Simulation summary

r2SCAN run on tetragonal BaB2C2 (I4/mcm, #140) finished: E_form = -0.3 eV per atom